zirconium digermanide (P6_222) by WC (remark: doubtful: it includes the strain energy of another functional's geometry) → E_form -0.61 eV per atom
Mg2Cd5HgS8 (Fmm2) by PET-MAD-S 1.6 (machine-learned potential) → E_form -0.96 eV per atom
Sr3BiO6 (R-3) by optPBE-vdW → E_form -2.23 eV per atom
Y2Ga2I5Cl3 (P1) by rVV10 → E_form -1.61 eV per atom